When Sr3WN4 (Pmn2_1, #31) is calculated with GW (G0W0@r²SCAN), the calculated least direct gap is 3.42 eV, the quasiparticle weight at valence top is 0.75, the quasiparticle weight at conduction bottom is 0.81, the calculated band gap with spin-orbit coupling is 3.28 eV and the calculated least direct gap with spin-orbit coupling is 3.41 eV.
We ran r2SCAN on Zr5Fe4Rh (P4/mmm, #123) and found that its interband ε2 (3 eV) is 17 and its interband ε2 (5 eV) is 12.
We ran r2SCAN on ZrCrFe (Amm2) and found that its volume is 15.5 Å³ per atom.
When YScPd4Zn2 (R-3m, #166) is calculated with r2SCAN, the resistivity times mean free path along worst axis is 15.3 ×10⁻¹⁶ Ω m².
When YZrRu2 (Fm-3m) is calculated with r2SCAN, the mean Bader charge (Y) is 1.52 e, the mean Bader charge (Zr) is 1.50 e and the mean Bader charge (Ru) is -1.51 e.
When BaRu2Ga2B (P4/mmm, #123) is calculated with r2SCAN, the interband ε2 (0.5 eV) is 15, the interband ε2 (0.75 eV) is 15, the interband ε2 (1 eV) is 17, the interband ε2 (1.25 eV) is 13, the interband ε2 (1.5 eV) is 10 and the interband ε2 (2 eV) is 13.
When Mg2CoGa8 (P4/mmm) is calculated with r2SCAN, the plasma frequency is 6.23 eV, the rms Fermi velocity is 8.46 ×10⁵ m/s, the resistivity times mean free path is 11.7 ×10⁻¹⁶ Ω m², the lowest plasma frequency is 5.32 eV, the highest plasma frequency is 6.64 eV and the resistivity times mean free path along best axis is 10.8 ×10⁻¹⁶ Ω m².
When CaNiAg (Imma, #74) is calculated with r2SCAN, the volume is 18.3 Å³ per atom.